{"formula": "CsCaVS4", "sg": "P21/m", "xc": "r2SCAN+rVV10", "mean Bader charge (Cs) [e]": 0.84, "mean Bader charge (Ca) [e]": 1.54, "mean Bader charge (V) [e]": 1.60, "mean Bader charge (S) [e]": -1.00}
{"formula": "Pd3Au3Zn2", "sg": "P-62m", "xc": "r2SCAN", "mean Bader charge (Pd) [e]": -0.17, "mean Bader charge (Au) [e]": -0.19, "mean Bader charge (Zn) [e]": 0.54}